DFT results

r2SCAN on HSE06 geometries run on diamond cubic Si, Si_i, charge +1, spin 1/2, about C3v symmetry, nucleus: Si with 6 Si at 2.41 to 2.53 Å, part of the defect and with the most spin (remark: this charge is never the stable one; the isotropic part lacks core polarization) finished: isotropic ²⁹Si hyperfine coupling a = -86.4 MHz, axial ²⁹Si hyperfine coupling b (A∥ = a + 2b) = -28.5 MHz